{"compound": "CaMgBi", "space_group": "I4/mmm", "method": "r²SCAN+rVV10", "spectral bandwidth of optical hyperbolicity [eV]": 0.00, "chroma in the L*a*b* color space": 2, "CIE 1976 lightness (L*)": 73, "color coordinate a*": -1, "b*": -2, "smallest eigenvalue of the plasma frequency tensor [eV]": 1.88}
{"compound": "pyrochlore Tl2Mn2O7", "method": "DFT-r2SCAN", "spectral bandwidth of optical hyperbolicity [eV]": 0.00, "chroma in the L*a*b* color space": 8, "CIE 1976 lightness (L*)": 65, "color coordinate a*": 0.00, "b*": -7.5, "solar absorptance of a flat surface [%]": 69}
{"compound": "Na8Ag3", "space_group": "R-3m", "method": "r²SCAN+rVV10", "spectral bandwidth of optical hyperbolicity [eV]": 0.00, "chroma in the L*a*b* color space": 2, "CIE 1976 lightness (L*)": 94, "color coordinate a*": -1, "b*": 2, "smallest eigenvalue of the plasma frequency tensor [eV]": 4.65}
{"compound": "V3Te", "space_group": "Pm-3n", "method": "DFT-r2SCAN", "spectral bandwidth of optical hyperbolicity [eV]": 0.00, "chroma in the L*a*b* color space": 1, "CIE 1976 lightness (L*)": 84.2, "color coordinate a*": 1, "b*": 0.0, "smallest eigenvalue of the plasma frequency tensor [eV]": 3.78}
{"compound": "Sc2Mo", "space_group": "P4/nmm", "method": "DFT-r2SCAN", "spectral bandwidth of optical hyperbolicity [eV]": 0.00, "chroma in the L*a*b* color space": 2, "CIE 1976 lightness (L*)": 76, "color coordinate a*": -1, "b*": 2, "smallest eigenvalue of the plasma frequency tensor [eV]": 1.92}
{"compound": "Zr2CN", "space_group": "R-3m", "method": "DFT-r2SCAN", "spectral bandwidth of optical hyperbolicity [eV]": 0.00, "chroma in the L*a*b* color space": 24, "CIE 1976 lightness (L*)": 53, "color coordinate a*": 23, "b*": -3, "smallest eigenvalue of the plasma frequency tensor [eV]": 6.38}
{"compound": "La3ZnGa2", "space_group": "P-3m1", "method": "DFT-r2SCAN", "spectral bandwidth of optical hyperbolicity [eV]": 0.00, "chroma in the L*a*b* color space": 5, "CIE 1976 lightness (L*)": 83.3, "color coordinate a*": -5, "b*": 2, "smallest eigenvalue of the plasma frequency tensor [eV]": 2.90}
{"compound": "MnIr5", "space_group": "P2/m", "method": "DFT-r2SCAN", "spectral bandwidth of optical hyperbolicity [eV]": 0.00, "chroma in the L*a*b* color space": 1, "CIE 1976 lightness (L*)": 87, "color coordinate a*": 1, "b*": 1, "smallest eigenvalue of the plasma frequency tensor [eV]": 3.83}
{"compound": "Pd5Hg2In", "space_group": "I4/mmm", "method": "DFT-r2SCAN", "spectral bandwidth of optical hyperbolicity [eV]": 0.00, "chroma in the L*a*b* color space": 6.6, "CIE 1976 lightness (L*)": 81, "color coordinate a*": 2, "b*": 6, "smallest eigenvalue of the plasma frequency tensor [eV]": 5.02}
{"compound": "zirconium digermanide (ZrGe2)", "space_group": "Cmcm", "method": "DFT-r2SCAN", "spectral bandwidth of optical hyperbolicity [eV]": 0.00, "chroma in the L*a*b* color space": 2, "CIE 1976 lightness (L*)": 79, "color coordinate a*": 1, "b*": 1, "smallest eigenvalue of the plasma frequency tensor [eV]": 2.14}
{"compound": "Nb5Mo", "space_group": "P4/mmm", "method": "r²SCAN+rVV10", "spectral bandwidth of optical hyperbolicity [eV]": 0.00, "chroma in the L*a*b* color space": 2, "CIE 1976 lightness (L*)": 80.5, "color coordinate a*": 1, "b*": -1, "smallest eigenvalue of the plasma frequency tensor [eV]": 6.88}
{"compound": "ZrCu2Al5", "space_group": "I4/mmm", "method": "DFT-r2SCAN", "spectral bandwidth of optical hyperbolicity [eV]": 0.14, "chroma in the L*a*b* color space": 1, "CIE 1976 lightness (L*)": 79, "color coordinate a*": -1, "b*": 1, "smallest eigenvalue of the plasma frequency tensor [eV]": 3.44}
{"compound": "Cu5Sn2", "space_group": "Cmcm", "method": "DFT-r2SCAN", "spectral bandwidth of optical hyperbolicity [eV]": 0.00, "chroma in the L*a*b* color space": 6, "CIE 1976 lightness (L*)": 85.5, "color coordinate a*": 5, "b*": 3, "smallest eigenvalue of the plasma frequency tensor [eV]": 6.83}
{"compound": "PbNi2InO6", "space_group": "R3", "method": "DFT-r2SCAN", "spectral bandwidth of optical hyperbolicity [eV]": 0.00, "chroma in the L*a*b* color space": 1, "CIE 1976 lightness (L*)": 57.1, "color coordinate a*": 0.00, "b*": 0.0, "smallest eigenvalue of the plasma frequency tensor [eV]": 2.06}
{"compound": "LiCaPd", "space_group": "Pnma", "method": "DFT-r2SCAN", "spectral bandwidth of optical hyperbolicity [eV]": 0.00, "chroma in the L*a*b* color space": 3, "CIE 1976 lightness (L*)": 79, "color coordinate a*": 0.00, "b*": 3, "smallest eigenvalue of the plasma frequency tensor [eV]": 3.48}
{"compound": "MnNi5As", "space_group": "P4/mmm", "method": "DFT-r2SCAN", "spectral bandwidth of optical hyperbolicity [eV]": 0.00, "chroma in the L*a*b* color space": 2, "CIE 1976 lightness (L*)": 82, "color coordinate a*": 2, "b*": 2, "smallest eigenvalue of the plasma frequency tensor [eV]": 4.09}
{"compound": "AlB2-type hafnium diboride", "space_group": "P6/mmm", "method": "DFT-r2SCAN", "spectral bandwidth of optical hyperbolicity [eV]": 0.00, "chroma in the L*a*b* color space": 2, "CIE 1976 lightness (L*)": 77, "color coordinate a*": 1, "b*": 0.5, "smallest eigenvalue of the plasma frequency tensor [eV]": 4.67}
{"compound": "D019 Ti3In", "space_group": "P63/mmc", "method": "DFT-r2SCAN", "spectral bandwidth of optical hyperbolicity [eV]": 0.00, "chroma in the L*a*b* color space": 1, "CIE 1976 lightness (L*)": 77, "color coordinate a*": 1, "b*": 0.0, "smallest eigenvalue of the plasma frequency tensor [eV]": 1.87}
{"compound": "2H-AgNiO2", "space_group": "P63/mmc", "method": "DFT-r2SCAN", "spectral bandwidth of optical hyperbolicity [eV]": 0.23, "chroma in the L*a*b* color space": 7, "CIE 1976 lightness (L*)": 62, "color coordinate a*": 0.00, "b*": -7, "smallest eigenvalue of the plasma frequency tensor [eV]": 2.05}
{"compound": "Mn3FeGe2", "space_group": "Ibam", "method": "DFT-r2SCAN", "spectral bandwidth of optical hyperbolicity [eV]": 0.00, "chroma in the L*a*b* color space": 4, "CIE 1976 lightness (L*)": 78.8, "color coordinate a*": 2, "b*": 4, "smallest eigenvalue of the plasma frequency tensor [eV]": 1.35}
{"compound": "B19 WIr", "method": "DFT-r2SCAN", "spectral bandwidth of optical hyperbolicity [eV]": 0.00, "chroma in the L*a*b* color space": 4, "CIE 1976 lightness (L*)": 76.2, "color coordinate a*": -2, "b*": -4, "smallest eigenvalue of the plasma frequency tensor [eV]": 6.26}
{"compound": "L12 Fe3Ge", "method": "r²SCAN+rVV10", "spectral bandwidth of optical hyperbolicity [eV]": 0.00, "chroma in the L*a*b* color space": 8, "CIE 1976 lightness (L*)": 82, "color coordinate a*": -1, "b*": 8, "smallest eigenvalue of the plasma frequency tensor [eV]": 5.40}
{"compound": "HoNi2Ge2", "space_group": "I4/mmm", "method": "r²SCAN+rVV10", "spectral bandwidth of optical hyperbolicity [eV]": 0.00, "chroma in the L*a*b* color space": 3, "CIE 1976 lightness (L*)": 68, "color coordinate a*": 3, "b*": -2, "smallest eigenvalue of the plasma frequency tensor [eV]": 4.50}
{"compound": "terbium monosulfide (TbS)", "space_group": "Pm-3m", "method": "DFT-r2SCAN", "spectral bandwidth of optical hyperbolicity [eV]": 0.00, "chroma in the L*a*b* color space": 13, "CIE 1976 lightness (L*)": 53, "color coordinate a*": 3, "b*": 13, "smallest eigenvalue of the plasma frequency tensor [eV]": 5.06}
{"compound": "Ho3Pd2Ga9", "space_group": "Immm", "method": "DFT-r2SCAN", "spectral bandwidth of optical hyperbolicity [eV]": 0.00, "chroma in the L*a*b* color space": 3, "CIE 1976 lightness (L*)": 83, "color coordinate a*": 0.00, "b*": 2.8, "smallest eigenvalue of the plasma frequency tensor [eV]": 2.70}
{"compound": "PrRuAl4", "space_group": "Pmma", "method": "DFT-r2SCAN", "spectral bandwidth of optical hyperbolicity [eV]": 0.00, "chroma in the L*a*b* color space": 6, "CIE 1976 lightness (L*)": 76, "color coordinate a*": 2, "b*": 6, "smallest eigenvalue of the plasma frequency tensor [eV]": 3.09}
{"compound": "TaVC", "space_group": "P3m1", "method": "DFT-r2SCAN", "spectral bandwidth of optical hyperbolicity [eV]": 0.00, "chroma in the L*a*b* color space": 1, "CIE 1976 lightness (L*)": 77, "color coordinate a*": -1, "b*": 1, "smallest eigenvalue of the plasma frequency tensor [eV]": 2.85}
{"compound": "FeRh4Ga3", "space_group": "P4/mmm", "method": "DFT-r2SCAN", "spectral bandwidth of optical hyperbolicity [eV]": 0.00, "chroma in the L*a*b* color space": 2, "CIE 1976 lightness (L*)": 76.6, "color coordinate a*": 2, "b*": 1, "smallest eigenvalue of the plasma frequency tensor [eV]": 1.95}
{"compound": "Ti3Se2S4", "space_group": "C2/m", "method": "r²SCAN+D4", "spectral bandwidth of optical hyperbolicity [eV]": 0.00, "chroma in the L*a*b* color space": 21, "CIE 1976 lightness (L*)": 70, "color coordinate a*": 3, "b*": 21, "solar absorptance of a flat surface [%]": 59}
{"compound": "Y3Hf2N4", "space_group": "P-3m1", "method": "DFT-r2SCAN", "spectral bandwidth of optical hyperbolicity [eV]": 0.00, "chroma in the L*a*b* color space": 31, "CIE 1976 lightness (L*)": 83, "color coordinate a*": -4, "b*": 30, "smallest eigenvalue of the plasma frequency tensor [eV]": 2.34}
{"compound": "Sc4CP2", "space_group": "R-3m", "method": "DFT-r2SCAN", "spectral bandwidth of optical hyperbolicity [eV]": 0.00, "chroma in the L*a*b* color space": 7, "CIE 1976 lightness (L*)": 70, "color coordinate a*": -1, "b*": 7, "solar absorptance of a flat surface [%]": 54}
{"compound": "PdGe2", "space_group": "Pnnm", "method": "r²SCAN+rVV10", "spectral bandwidth of optical hyperbolicity [eV]": 0.00, "chroma in the L*a*b* color space": 4, "CIE 1976 lightness (L*)": 78, "color coordinate a*": -2, "b*": -4, "smallest eigenvalue of the plasma frequency tensor [eV]": 4.49}